DFT results

* Cu₃Rh₃S₈ in R3̄m, Rh_Cu⁰ (4-fold site), 28 atoms per supercell: optB88-vdW density of states within about 0.4 eV of the Fermi level 0.586 states/eV per atom
* ordered Zr₀.₂Ti₀.₈N in I4/m, C_N (next to 5 Ti and 1 Zr), 1 out of 15: DFT (PBEsol) density of states within about 0.4 eV of the Fermi level 0.410 states/eV per atom
* Zn₂Rh₃Zr in P3̄m1: DFT-LDA density of states within about 0.4 eV of the Fermi level 0.377 states/eV per atom
* Al₆Cu₃Ag in P3m1: r²SCAN+SOC density of states within about 0.4 eV of the Fermi level 0.249 states/eV per atom